According to r2SCAN with HSE06 band edges, Pd on Zn's site in MgZn7Se8 (F-43m) (an ordered alloy, on the 4b site with 4 Se neighbours at a mean 2.47 Å, in the growth that favours it most, with chemical potentials relative to the elements of -0.17 eV for Pd and -1.09 eV for Zn) (remark: not checked against measurements) has a formation energy in the +1 charge state with the Fermi level at the valence band maximum of 1.00 eV, a formation energy in the 0 charge state with the Fermi level at the valence band maximum of 1.59 eV, a formation energy in the -1 charge state with the Fermi level at the valence band maximum of 3.06 eV, a formation energy in the -2 charge state with the Fermi level at the valence band maximum of 5.58 eV and a formation energy ΔEf with the Fermi level at the center of the bandgap of 1.59 eV. At the RPBE//rev-vdW-DF2 level, adsorbed H2O on Mo(321) with preadsorbed Br at 7.2 atoms/nm² (simulation cell of 1.11 nm² in the surface plane) (remark: the same calculation in rev-vdW-DF2 missed its lab check on clean surfaces) shows an adsorption energy E_ads (negative = bound) of -0.13 eV and a change in adsorption energy relative to the clean surface (positive = weaker binding) of 0.34 eV. According to GGA-PBEsol, the band of the bend of CH bonded to two C (the 3rd highest in wavenumber of 3 such; one mode per cell) at the reacting site after the step aniline → NHPh* + H* (aniline dissociates at a bond to H) on pristine Co(0001) (lateral cell size 0.8 nm²) (remark: such values missed their lab check in r2SCAN+rVV10; the product may have lower forms) has a harm. freq. of 801 cm^-1. According to r2SCAN molecular dynamics, the recoil ejection of H from the surface of Si(110), with one H on each top Si atom, then modified (added HF: 4.8 per nm²) (kick along the outward normal to the H atom, which has 1 H-Si bond to the surface and lies 0.05 Å below the highest atom, 1.25 nm² cell at 0 K) (remark: not checked against measurements) has a residual outward Ek of escaped H (est., E_recoil = 4.338 eV) of 0.15 eV and a residual outward Ek of escaped H (est., E_recoil = 5.649 eV) of 1.58 eV. According to ωB97M-V with measured sublimation enthalpies, the reaction IrCl(CO)3(g) + Zn(C2H5)2(g) → Ir(s) + Zn(C2H5)Cl(g) + 1/2 C2H4(g) + 1/2 C2H6(g) + 3 CO(g) (remark: this method missed its lab check) has an enthalpy of reaction at 298 K of 0.04 eV. According to LC-ωPBE-D3(BJ)/SMD//B3LYP-D4, the Si–N bond-breaking reaction between HF2⁻ and a cluster mimicking silicon nitride (Si(NH2)3-NH2) under aqueous conditions (explicit solvation by 2 further H2O, 1 mol dm⁻³ etchant, by an associative mechanism) (remark: this method missed its lab check; ωB97M-V's Si-N barriers are far below those from measured etch rates) has a ΔG‡(25 °C, largest rise from reactants or any earlier minimum) of 43.2 kJ/mol and a log10 of the reaction rate per bond in 1/s from the Eyring equation at 25 °C with 1 M etchant of 5.2. According to BEEF-vdW on rev-vdW-DF2 geometries, an ordered monolayer of the carboxylic acid C13H10O2 (R-COOH → RCOO* + ½ H2, R = biphenyl-4-yl) on clean gold (111) surface (molecular coverage 3.43 nm⁻², 1 per periodic cell) (remark: this kind of calculation missed its lab check; such changes were mostly too negative; without the herringbone reconstruction) has a work function change upon coating of -0.44 eV. According to rev-vdW-DF2, free-standing 2H-WSe2 monolayer with Lu at the W site (remark: not checked against measurements) has a neutral defect formation energy referenced to hcp Lu and bcc W of -0.03 eV. At the rev-vdW-DF2 level, the reaction Zr(N(CH3)2)4(g) + 2 SiH3CH3(g) → ZrSi2(s) + 4 CH3NCH2(g) + 4 H2(g) + 2 CH4(g) (remark: this method missed its lab check, putting depositions too far uphill) shows an electronic contribution to the reaction energy of 3.62 eV, a ΔG_rxn (200 °C, each gas at 1 bar) of -1.18 eV, a ΔG_rxn (300 °C, each gas at 1 bar) of -2.05 eV and a ΔG_rxn (400 °C, each gas at 1 bar) of -2.92 eV. At the TASK on r2SCAN geometries level, rhombohedral InGaZnO4 (R3m) with Ce substituting for 11.1% of the Zn (1.4×10²¹ dopants per cm³) (host crystal with unmixed Ga and Zn layers at its undoped r2SCAN lattice constants, regularly spaced neutral dopants, without spin-orbit effects) (remark: the same calculation in HSE06 missed its lab check) shows an electron optical effective mass of 0.492 mₑ and an unscreened plasma frequency of 1.95 eV. According to HSE06 (partly with r2SCAN force constants) + T-matrix and Boltzmann transport, Al at an interstitial site in 4H-silicon carbide (#186) (4H polytype, +1 charge state, free-carrier scattering neglected, directionally averaged) (remark: the same calculation in r2SCAN missed its lab check on dopants that give free carriers; the defect's scattering is probably a little low; rough, as it's largely extrapolated to long waves; from a small supercell, whose images affect the defect strongly) has a phonon thermal conductivity at 300 K and a defect density of 1 × 10²¹ cm⁻³ of 91.1 W/m-K. According to r²SCAN, an O atom (bonded to 2 In and 1 Ga at 1.86 to 2.20 Å) in amorphous In-Ga-Zn-O (In:Ga:Zn = 2:3:1) (quenched structure 4, no defects) (remark: such values missed their lab check; a learned potential made the glass) has a nuclear quadrupole coupling constant C_Q of ¹⁷O of 5.08 MHz and a quadrupole asymmetry parameter η of 0.25. At the PBEsol ΔSCF on r2SCAN+rVV10 geometries level, a Br atom (bonded to H, and to Hf of the surface; donating an H bond to F) of intact adsorbed HBr on F-terminated amorphous HfO2 (6.7 F nm⁻²) (0.84 nm⁻² coverage) (remark: its lab check passed, but had no case like this; one small patch, and a learned potential made the glass; the surface is metastable, as it has a lower form; at best metastable, as a reacted form is lower; a bond of the surface opens) shows a Br 3d5/2 core ionization energy (relative to the vacuum level of the surface with no adsorbate, calibrated using one experimental peak) of 75.74 eV. According to LAK on r2SCAN geometries, a Ga atom (bonded to 4 O; to 5 O without the defect; 2.79 Å from the defect) at an O vacancy (charge 0; the missing O was bonded to 1 In and 2 Ga; nearest metals In at 1.7 Å, Ga at 1.8 Å, Ga at 2.8 Å, Ga at 3.1 Å and In at 3.3 Å) in a-In-Ga-O (cation ratio In:Ga = 1:2) (remark: such values missed their lab check; a learned potential made the glass; includes a lasting rearrangement of the glass) has a quadrupole interaction constant C_Q of the ⁷¹Ga nucleus of -32.2 MHz. At the LC-ωPBE-D3(BJ)/SMD//B3LYP-D4 level, the SiH2F-SiH3 silicon model cluster with its Si-Si bond oxidized by CH3C(O)OOH + HF in aqueous solution (microsolvated by 3 additional waters, 1 M etchant with its components preassociated, oxidation via a stepwise route) (remark: this method missed its lab check) shows a ΔG‡(25 °C, largest rise from reactants or any earlier minimum) of 93.1 kJ/mol and a base-10 logarithm of the per-bond Eyring rate in s⁻¹ at 25 °C and a pre-associated etchant concentration of 1 mol L⁻¹ of -3.5. According to HSE06 on r2SCAN geometries, an O atom (bonded to 2 In, 1 Ga and 1 Zn at 1.97 to 2.21 Å) in amorphous In-Ga-Zn-O (In:Ga:Zn = 3:1:1) (quenched structure 8, no defects) (remark: such values missed their lab check; a learned potential made the glass) has a nuclear quadrupole coupling constant C_Q of ¹⁷O of -2.51 MHz. At the r²SCAN level, Au at an interstitial site in ordered Hf0.5Zr0.5O2 (#4) (alloy with ordered site occupancies) (remark: this charge state isn't settled) shows a shortest Au–Zr separation, defect charge -3 of 2.42 angstrom. According to PBE0-D3(BJ)/SMD//B3LYP-D4, the GeF3-SnH3 + HO2⁻ reaction in aqueous solution (Ge–Sn bond oxidation, GeSn cluster model) (microsolvated by 3 additional H2O, c(etchant) = 1 mol/L, oxidation in multiple steps) (remark: this method missed its lab check; another path, with a much lower barrier, may be taken instead; a lower path may exist) has a Δ‡G at 25 °C (greatest increase from the reactants or any preceding local minimum, counting those off the path) of 58.6 kJ/mol and a log10 of the reaction rate per bond in 1/s from the Eyring equation at 25 °C with 1 M etchant of 2.5. According to harmonic transition-state theory on RPBE//rev-vdW-DF2, the reaction CuI* → Cu* + I* on Al-terminated θ-CuAl2(001) precovered with 21.9 Cu per nm² (1.46 nm² cell) (remark: the layer has a lower arrangement that the search missed; the barrier may be far too high, as the path may not begin at the reactant's lowest pose; the surface itself rearranges; counts from the reactant's rearranged layer; the top may be too high, as its layer is in a higher form than the reactant's; the layer is metastable) has a log10 of the reaction probability per gas-surface collision at 300 °C of 0.0. According to HSE06 on r2SCAN geometries, a Ga atom (bonded to 4 O; 3.77 Å from the defect) at interstitial H (charge -1; as H on metal; nearest metals In at 1.8 Å, Ga at 2.5 Å, Ga at 2.7 Å, Ga at 2.9 Å and Ga at 3.0 Å) in amorphous In-Ga oxide (In:Ga = 1:5) (remark: such values missed their lab check; a learned potential made the glass; usually not the lowest form at this charge) has a quadrupole interaction constant C_Q of the ⁷¹Ga nucleus of -16.3 MHz. According to HISS, a three-C-backbonded Si dangling bond plus CH3 near the interface between SiO2 and the polar faces of 4H-SiC (d = 0.8 Å into 4H-SiC, interface 1: SiO2/Si-face 4H-SiC(0001)) (remark: one site in one model; shallow levels aren't counted; a lower structure may be missing; its depth differs with its charge) has a charge state stable throughout the bandgap of 4H-SiC of 0.00 e. According to LAK on r2SCAN geometries, Be-substituted Si3Ge (P-4m2, 2.08% of Si atoms replaced, dopant density 7.5×10²⁰ cm⁻³) (ordered (non-random) alloy, ordered array of neutral dopants, site adjacent to 2 Si and 2 Ge atoms, undoped-host r2SCAN cell, site point group C2v, SOC off) (remark: the same calculation in HSE06 missed its lab check; another form is close in energy, and other methods may prefer it) has a calculated doping-induced band gap change between the host-like band edges of -0.099 eV. According to r²SCAN, an extra Zr atom in amorphous HfO2 (charge 0, mean over cells' lowest sites) (remark: this method missed its lab check; a learned potential made the glass; charge or spin leaves the guest in some cells) has a NN distance around Zr of 2.06 angstrom. According to RPBE on rescaled r2SCAN geometries, an isolated [010] wire in vacuum, 1.05 nm in diameter, of IrSi (iridium monosilicide) (#62) (wire stoichiometry Ir10Si10, 20 atoms in the 1D unit cell) (remark: this method missed its lab check on elements' work functions) has a workfunction ϕ of 4.56 eV.